Ag4TiTe4 (space group I-42m), -4.5% equibiaxial strain in (110); optB88-vdW; calculated smallest direct gap: 1.119 eV
sphalerite-type cadmium(II) selenide, +2% equibiaxial strain in (110); hybrid DFT (HSE06); calculated smallest direct gap: 1.333 eV; energy relative to the unstrained structure: 5.507 meV/atom; average in-plane stress (σ_xx + σ_yy)/2 (tensile > 0): 1.599 GPa; vs lab value: unstrained CdSe (sphalerite, F-43m): band gap = 1.7 eV (300 K, direct)
ScGaN2 (space group Cm), uniaxial strain ∥ [010]: +1%; DD-r2SCANH; calculated smallest direct gap: 3.302 eV
Ga2AlNP2 (space group I-4m2), +3% uniaxial strain along [001]; hybrid DFT (HSE06); calculated smallest direct gap: 1.289 eV